Computed values

One impact of a neutral 25 eV H atom on clean MgO(100) surface (incident along the normal, aimed at a point 0.1 Å from the highest Mg atom, on a line that passes 0.10 Å from Mg at the top and 0.09 Å from O 2.1 Å below the top, slab at 0 K) was studied in r²SCAN molecular dynamics (remark: the pseudopotentials make the closest collision's repulsion too high; one trajectory, not a mean), where its maximum depth d_max of H below the topmost host atom (negative above it) equals -0.61 angstrom, its nearest approach of the impinging particle to any magnesium atom equals 0.68 angstrom, its nearest approach of the impinging particle to any oxygen atom equals 2.02 angstrom, its largest recoil energy imparted to any one magnesium atom of the target equals 3.41 eV and its largest recoil energy imparted to any one oxygen atom of the target equals 1.04 eV.

Within r²SCAN molecular dynamics, one impact of a neutral 25 eV H atom on reconstructed amorphous Al2O3 with F (incident along the surface normal, on a trajectory passing 1.32 Å from the F atom 0.7 Å above the top and 1.45 Å from the Al atom 0.5 Å below the top, substrate at 0 K) (remark: one trajectory, not a mean; a learned potential made the glass) is found to have a maximum depth d_max of H below the topmost host atom (negative above it) of 1.50 angstrom, a nearest approach of the impinging particle to any aluminum atom of 0.91 angstrom, a nearest approach of the impinging particle to any fluorine atom of 1.32 angstrom, a nearest approach of the impinging particle to any oxygen atom of 0.62 angstrom, a largest recoil energy imparted to any one aluminum atom of the target of 1.11 eV and a largest recoil energy imparted to any one oxygen atom of the target of 1.45 eV.